{"formula": "Al diffusion along the (10-11)[1-210] symmetric tilt grain boundary in hcp Ru", "xc": "DFT-PBEsol", "remark": "the same calculation in r2SCAN missed its lab check", "segregation energy relative to the most stable site in bulk Ru (negative = favourable) [eV]": -0.51}